Task: estimate the PET-OMAD-S+D3(BJ) (machine-learned potential) result for ZnBaAsF in P4/nmm (uniaxial strain ε = -1.6% along [100]).
Answer: mean atomic volume 19.8 Å³/atom

Q: What does LAK give for ScGe₂BiO₆ in Amm2?
A: The N(E) within ~0.2 eV of EF is 0.405 states/eV per atom.

Q: What does PBE give for GeSi3 in P-4m2?
A: The C33 is 141.1 GPa and the C44 is 70.73 GPa.

Q: What does MACE-MPA-0 (machine-learned potential) give for tungsten molybdenum nitride (W₂MoN₃) in R32 (ordered R32 structure with 42% unlike-atom pairs)?
A: The mean atomic volume is 9.9 Å³/atom.

Task: estimate the PBEsol result for InGa2AlO6 in Cm (+1.6% biaxial strain in the (001) plane).
Answer: electron effective mass m* 0.25 m_0

Task: estimate the r2SCAN result for PtCuAsS2 in Cmc21 (-2.4% uniaxial strain along [010]) (remark: doubtful).
Answer: N(E) within ~0.2 eV of EF 0.065 states/eV per atom

Q: What does PBE+D3(BJ) give for indium gallium aluminum selenide (InGa₅Al₂Se₈) in P3m1 (+3% (0001) biaxial strain)?
A: The unit cell dimension a is 3.909 Å, the c-axis length is 31.63 Å, the density is 4.560 g/cm3, the avg. NN distance rNN is 2.518 Å, the shortest Ga nearest-neighbour distance is 2.458 Å and the d_max from Ga to its first coordination shell is 2.618 Å.

Task: estimate the PW91 result for a 2D form of Nb₂BiInS₄Se₄.
Answer: ionisation energy 5.75 eV

Task: estimate the r2SCAN result for scandium gallium nitride (Sc₂GaN₃) in P6̄m2.
Answer: mean atomic volume 12.6 Å³/atom

Task: estimate the LDA result for EuGe2-type CaSi₂ in P3̄m1.
Answer: ΔEf -0.47 eV per atom
When CaSi2 (R-3m) is measured, the formation enthalpy is -151 kJ/mol.

Q: What does PBE give for Ga₄PBi₂Sb in I4̄2m (uniaxial strain ε = +3% along [001])?
A: The strain-induced change in total energy is 4.146 meV per atom and the uniaxial normal stress (compression negative) is 1.549 GPa.

Task: estimate the HSE06 result for a 2D form of SnAs₂Se₂Te₂ (remark: doubtful).
Answer: ionisation energy 4.86 eV

Q: What does PBEsol give for BiAs in R3m?
A: The unit cell dimension a is 4.182 Å, the c-axis length is 10.78 Å, the density is 8.667 g/cm3, the avg. NN distance rNN is 2.825 Å and the minimum distance from Bi to any other atom is 2.825 Å.

Task: estimate the PBE result for gallium titanium tantalum oxide (GaTiTaO₆) in P4₂nm (under 2.5 GPa).
Answer: mean atomic volume 10.9 Å³/atom

Task: estimate the r2SCAN result for Heusler AlMn₂V in Fm3̄m (remark: doubtful).
Answer: magnetic moment 1.04 Bohr magnetons per atom
Experiment gives it a saturation moment per atom of 0.485 μB (L21, 5 K).

Q: What does PBEsol give for HfGeCSi in P3m1?
A: The mean atomic volume is 17.7 Å³/atom.